Formula & Symmetry & Functional & Mean atomic volume [A^3/atom] \\
\hline
MgHgP2O7 & #2 & DFT (r2SCAN) & 12 \\
RbLaIn2Br6 & #146 & r2SCAN+rVV10 & 38 \\
Mn2FeCr3O8 & #166 & r2SCAN+U & 11 \\
BaLaZn2Si2 & #164 & DFT (r2SCAN) & 25 \\
K3Cu3Nb2Se8 & #15 & r2SCAN+rVV10 & 27 \\
Sr6Sb3As & #14 & r2SCAN+rVV10 & 39 \\
PaNbMoO6 & #163 & r2SCAN+U & 13 \\
Ca6TeSe5 & #12 & r2SCAN+rVV10 & 27 \\
LaMn12C6 & #166 & DFT (r2SCAN) & 11 \\
TiAsSe & Immm & DFT (r2SCAN) & 18 \\
Ba4Mg2RhCu & #187 & r2SCAN+rVV10 & 40 \\
Nb3Cl8 & R-3m & r2SCAN+rVV10 & 22 \\
CaRhSn2 & #63 & DFT (r2SCAN) & 22 \\
VO2F & #9 & DFT (r2SCAN) & 12 \\
NbWMo2 & #123 & DFT (r2SCAN) & 16 \\
YbRu & #221 & DFT (r2SCAN) & 18 \\
RbH2Cl & Pmmn & r2SCAN+rVV10 & 22 \\
UNi2P2 & #139 & DFT (r2SCAN) & 14 \\
SnO(SO4) & #15 & DFT (r2SCAN) & 13 \\
KEu2Br6 & #162 & r2SCAN+rVV10 & 37 \\
FeCuSb & #12 & DFT (r2SCAN) & 17 \\
Ca2CoNi2 & Immm & DFT (r2SCAN) & 18 \\
Fr2CaTe2 & Ibam & r2SCAN+rVV10 & 51 \\
CuFeCrSe4 & #91 & DFT (r2SCAN) & 19 \\
In2TiF6 & #164 & r2SCAN+U & 16 \\
V6Mo5Fe & Immm & DFT (r2SCAN) & 14 \\
Li2NiSn3O8 & #166 & r2SCAN+U & 12 \\
Sc2Ni3Ge5 & #36 & DFT (r2SCAN) & 15 \\
Na2TlAgF6 & #146 & DFT (r2SCAN) & 15 \\
rocksalt NpS & - & DFT (r2SCAN) & 23 \\
CaLa3Bi2 & #115 & r2SCAN+rVV10 & 34 \\
YPd2Cu & #139 & DFT (r2SCAN) & 17 \\